DFT results

Task: estimate the DFT (PBEsol) result for CsIrSe2 (space group R3m) (remark: doubtful).
Answer: static ε<sub>r</sub> 12.8